DFT results

DFT (PBEsol) gives cubic MnIn<sub>4</sub> (Im-3m) a volume of 22.8 Å³ per atom.